Simulation summary

orthorhombic PNO (space group I2_12_12_1), neutral N vacancy (V_{N}), 48-atom host supercell; DD-RSH-CAM (remark: doubtful); calculated widest band gap in the vicinity of the Fermi level: 3.655 eV
tetragonal LaTi2Ir2 (space group I4/mmm); r²SCAN; DOS within ~0.4 eV of EF: 0.871 states/eV per atom